Simulation summary

Q: What does LAK on r2SCAN geometries give for a Ga atom (bonded to 5 O; 3.95 Å from the defect) at interstitial H (charge +1; as a hydroxyl; nearest metals Zn at 2.4 Å, Ga at 2.4 Å, Ga at 2.5 Å, Zn at 2.6 Å and Ga at 2.7 Å) in amorphous Ga-Zn oxide (Ga:Zn = 2:1) (remark: such values missed their lab check; a learned potential made the glass)?
A: The ⁷¹Ga quadrupolar coupling constant C_Q is 21.8 MHz.

Q: What does DFT (r2SCAN) give for a Ga atom (bonded to 4 O; to 5 O without the defect; 2.24 Å from the defect) at an O vacancy (charge +2; the missing O was bonded to 3 Ga; nearest metals Ga at 2.0 Å, Ga at 2.2 Å, Ga at 2.6 Å, Ga at 3.1 Å and Ga at 3.4 Å) in amorphous form of Ga2O3 (remark: such values missed their lab check; a learned potential made the glass)?
A: The ⁷¹Ga quadrupolar coupling constant C_Q is 14.5 MHz and the asymmetry parameter η of the electric field gradient tensor is 0.31.

Task: estimate the DFT (r2SCAN) result for a Ga atom (bonded to 4 O; 3.85 Å from the defect) at an O vacancy holding two H (charge 0; as two H on metals; the missing O was bonded to 3 Ga; nearest metals Ga at 2.0 Å, Ga at 2.1 Å, Ga at 2.5 Å, Ga at 3.4 Å and In at 3.5 Å) in a-In-Ga-O (cation ratio In:Ga = 1:5) (remark: such values missed their lab check; a learned potential made the glass; the sign means little, as η is near 1).
Answer: ⁷¹Ga quadrupolar coupling constant C_Q -13.7 MHz and asymmetry parameter η of the electric field gradient tensor 0.97

Q: What does LAK on r2SCAN geometries give for a Ga atom (bonded to 5 O; to 4 O without the defect; 3.96 Å from the defect) at an O vacancy (charge 0; the missing O was bonded to 2 Ga and 1 Zn; nearest metals Ga at 1.5 Å, Ga at 1.7 Å, Zn at 2.5 Å, Ga at 3.5 Å and Ga at 3.8 Å) in amorphous Ga-Zn oxide (Ga:Zn = 1:1) (remark: such values missed their lab check; a learned potential made the glass)?
A: The ⁷¹Ga quadrupolar coupling constant C_Q is 23.0 MHz.

Q: What does LAK on r2SCAN geometries give for a Ga atom (bonded to 4 O; 3.67 Å from the defect) at interstitial H (charge -1; as a hydroxyl; nearest metals Ga at 2.4 Å, Ga at 2.5 Å, Ga at 2.5 Å, Ga at 2.7 Å and Ga at 2.9 Å) in a-Ga-Zn-O (cation ratio Ga:Zn = 5:1) (remark: such values missed their lab check; a learned potential made the glass; metals trap two of the electrons; includes a lasting rearrangement of the glass)?
A: The ⁷¹Ga quadrupolar coupling constant C_Q is 12.6 MHz.

Task: estimate the LAK on r2SCAN geometries result for a Ga atom (bonded to 4 O; 3.91 Å from the defect) at an O vacancy (charge +2; the missing O was bonded to 1 In and 2 Ga; nearest metals In at 2.1 Å, Ga at 2.2 Å, Ga at 2.4 Å, Ga at 3.0 Å and Ga at 3.7 Å) in a-In-Ga-O (cation ratio In:Ga = 1:2) (remark: such values missed their lab check; a learned potential made the glass; includes a lasting rearrangement of the glass).
Answer: ⁷¹Ga quadrupolar coupling constant C_Q 19.0 MHz